DFT results

## Co2CuZr2(100) surface (P4/mbm, #127), film 13.2 angstroms in thickness
r²SCAN results
calculated energy band gap: 0.0 eV

## Hf4Se7Te (P3m1), Cl substituting for Se (site 2 of 7), 14.3% Cl
r2SCAN+D3(BJ) results
near-Fermi-level density of states (DOS, window half-width ≈ 0.4 eV): 0.260 states/eV per atom

## CdPbSn2Te4 (Cmmm, #65)
GGA-PBEsol results
average distance from Sn to its 6 nearest neighbors: 3.120 angstrom

## CrHf2N3(001) surface (Immm, #71), film 13.8 angstroms in thickness
HSEsol results
near-Fermi-level density of states (DOS, window half-width ≈ 0.2 eV): 0.179 states/eV per atom
spin polarization P close to the Fermi level: 15.75 %
highest spin magnetic moment among all atomic sites: 2.877 μ_B

## TiWCu (P4/nmm), (100) surface, 6.3 Å film
HSE results
remark: doubtful: it includes the strain energy of another functional's geometry
surface formation energy: 3.0 J m-2

## AuAgCuIn (P3m1), neutral Cu-on-Ag antisite, 36-atom cell, from the pure elements
r2SCAN+SOC results
remark: doubtful: it includes the strain energy of another functional's geometry
formation enthalpy: 0.3 eV

## Ba2NiGe (R3m), (11-20) surface, 4.3 Å film
HSE results
near-Fermi-level density of states (DOS, window half-width ≈ 0.2 eV): 0.677 states/eV per atom

## Ba4Bi2S(001) surface (C2/m, #12), film 8.4 angstroms in thickness
r²SCAN results
valence band maximum below the vacuum level: 3.0 eV

## Ag3Al4 (R-3m)
DFT-LDA results
near-Fermi-level density of states (DOS, window half-width ≈ 0.2 eV): 0.349 states/eV per atom

## Ga2Mg3N8Si3 (P-4, #81), Sn at the Ga position (Sn_{Ga}) (site 1 of 2), 1 out of 4
r²SCAN results
a-axis length: 4.544 angstrom
lattice constant c: 8.585 angstrom
average of the 4 shortest interatomic distances from the doping site: 2.068 angstrom
relative change in volume per atom: 2.704 %

## AsIn6N2P3 (Cm, #8), neutral P monovacancy (V_{P}) (site 1 of 2), 36-atom host supercell, chemical potentials taken from the elemental phases
HSE results
remark: doubtful: it includes the strain energy of another functional's geometry
formation enthalpy: 1.8 eV

## Bi4Rh(110) surface (P4/nbm, #125), film 13.3 angstroms in thickness
r2SCAN+SOC results
E_vac − EF: 3.9 eV

## Au6ScZr2 (C2/m, #12), neutral Zr-on-Au antisite (Zr_{Au}) (next to 5 Au, 1 Sc and 4 Zr), 27-atom host supercell, chemical potentials taken from the elemental phases
BEEF-vdW results
remark: doubtful: it includes the strain energy of another functional's geometry
formation enthalpy: 1.5 eV

## ZrTiS4, Hf substituting for Zr in a sheet, 1 in 6
r²SCAN results
valence band maximum below the vacuum level: 6.5 eV

## Au2Ca2GaMg3(010) surface (Cm, #8), film 10.9 angstroms in thickness
WC results
remark: doubtful: it includes the strain energy of another functional's geometry
surface formation energy: 1.1 J m-2

## Mn5O8 (R-3m, #166), P at the O position (P_{O}) (3-fold site), 1 out of 16
HSE12s results
net spin magnetic moment per cell: 37 μ_B
highest spin magnetic moment among all atomic sites: 4.389 μ_B

## ILiNi2O6 (R3, #146), neutral Li monovacancy (V_{Li}), 40-atom host supercell, chemical potentials taken from the elemental phases
r²SCAN results
formation enthalpy: 4.7 eV

## D019 WIr3 (P63/mmc)
GAM results
near-Fermi-level density of states (DOS, window half-width ≈ 0.4 eV): 0.585 states/eV per atom

## Ca2Rh(111) surface (Fm-3m, #225), film 15.7 angstroms in thickness
HSE results
calculated energy band gap: 0.0 eV

## FePt5 (C2/m, #12), Ni at the Pt position (Ni_{Pt}) (site 2 of 3), 1 out of 40
GGA-PBEsol results
remark: doubtful
near-Fermi-level density of states (DOS, window half-width ≈ 0.4 eV): 1.038 states/eV per atom
spin polarization P close to the Fermi level: -1.00 %
net spin magnetic moment per cell: 0.599 μ_B
highest spin magnetic moment among all atomic sites: 3.174 μ_B

## Ba2SrCr2O8 (R3m), neutral O vacancy (site 4 of 4), 26-atom cell, from the pure elements
r²SCAN results
formation enthalpy: 4.1 eV

## Hf3S3Se2Te, neutral S vacancy in a sheet, 36-atom cell
r²SCAN results
remark: doubtful: the moment doesn't fit the electron count, so bands are partly filled on this k-mesh
net spin magnetic moment per cell: 0.506 μ_B
highest spin magnetic moment among all atomic sites: 0.038 μ_B

## Ag5Al3 (C2/m, #12)
r²SCAN results
minimum nearest-neighbour distance: 2.740 angstrom

## Mg2LaSnGe, (100) film, about 9 Å thick, with In for the outermost Mg
r²SCAN results
remark: doubtful
near-Fermi-level density of states (DOS, window half-width ≈ 0.2 eV): 0.496 states/eV per atom